amorphous In-Ga-Zn-O (In:Ga:Zn = 1:1:2), O atom (bonded to 4 Zn; 2.43 Å from the defect) at an O vacancy (charge +2; the missing O was bonded to 1 In, 1 Ga and 2 Zn; nearest metals Zn at 1.8 Å, In at 2.3 Å, Zn at 2.5 Å, Zn at 3.0 Å and Ga at 3.1 Å) by r2SCAN meta-GGA (remark: such values missed their lab check; a learned potential made the glass; includes a lasting rearrangement of the glass) → ¹⁷O quadrupole coupling constant (C_Q) 2.78 MHz, electric field gradient asymmetry parameter 0.76
clean Cu(111), ordered monolayer of the thiol C18H38S (R-SH → RS* + ½ H2, R = octadecyl), 4.55 × 10¹⁴ molecules/cm², 1 per cell by rev-vdW-DF2 (remark: this kind of calculation missed its lab check; without the metal adatoms that real thiolates bind) → molecular layer thickness, taken as the vertical distance from the uncoated surface's top atom to the layer's top atom, H not counted 20.1 Å
rutile TiO2 with 1 Ge for Ti in 8 formula units, (001) film at +2% biaxial strain, space group P1, the ideal rutile cell's axes a ≤ b, single domain at 0 K and fixed strain by DFT (PBEsol) (remark: the same calculation in r2SCAN+rVV10 missed its lab check; functionals disagree on whether it's polar; the cell is polar, so this may be a frozen ferroelectric's response; r2SCAN+rVV10 missed a lab check of how strain shifts anatase's soft mode; undoped rutile TiO2 comes out much too soft) → P_ind normal to the film (E = 1 MV/cm, softer sense) 17.27 μC/cm², energy-storage density W at 1 MV/cm normal to the film in the softer sense 7.57 J/cm³
the gas-phase dissociative electron attachment e⁻ + MoO2Cl2(NHMe2) → MoO2Cl(NHMe2)⁻ + Cl by B2GP-PLYP-D3(BJ)//ωB97X-D3(BJ) (remark: not checked against measurements) → thermochemical threshold at 0 K 2.52 eV